Formula & Symmetry & Case & Method & Remark & Result & expt. \\
\hline
NiCoFe$_{2}$B$_{2}$ & Fmm2 & +2.25% biaxial strain in the (001) plane & PET-OMat-S (machine-learned potential) & - & strain energy E$_{s}$ 10.69 meV atom⁻¹; average in-plane stress (tensile positive) 8.204 GPa & - \\
YHfFe4 & F-43m & no spin & LDA & doubtful: it includes the strain energy of another functional's geometry & total energy with respect to the ferromagnetically initialised solution 44.63 meV per Fe atom & - \\
B20 osmium monosilicide & - & - & PBE & - & theoretical band gap 0.50 eV & band gap = 0.34 eV (cubic FeSi type, 300 K) \\
MnIrGa2 & P4/mmm & -1% uniaxial strain along [100] & PBEsol & - & net spin moment 0.57 μB per atom & - \\
Zn5S3Te2 & I-4m2 & - & PBE & doubtful & hole conductivity effective mass (directional harmonic mean) 0.277 mₑ & - \\
GeSi$_{5}$ & Imm2 & +2% uniaxial strain along [001] & CHGNet 0.3.0 (machine-learned potential) & - & volume per atom 21.1 A^3/atom & - \\
AlFeY$_{2}$O$_{6}$ & Fm$\bar{3}$m & at 10 GPa & PBE & - & lattice constant a 7.338 Å; density ρ 5.995 g/cm³; mean NN distance 1.979 Å; shortest center-to-vertex distance in the O coordination polyhedron 1.823 Å; longest O–neighbour distance in the first coordination sphere 1.846 Å; volume change -4.362 % & - \\
Se (selenium) & C2/m & at 3 GPa & r²SCAN+D3(BJ) & doubtful & electronic DOS in a window of about ±0.2 eV centered on the Fermi energy 0.106 states/eV per atom & - \\
TiO$_{2}$ (titanium dioxide) & Pnma & - & HSE06 & - & theoretical band gap 4.80 eV & TiO2 (TiO2(B)): band gap = 3.0 eV (n-type) \\
LiSi2N3 & Cmc21 & - & LDA & - & formation enthalpy -1.67 eV/atom & - \\
HfTiO6 & - & sheet & HSE06 & doubtful & conduction band minimum below the vacuum level 5.52 eV & - \\
PbTi2SnO6 & P4/mmm & - & LDA & doubtful: it includes the strain energy of another functional's geometry & formation enthalpy -2.52 eV/atom & - \\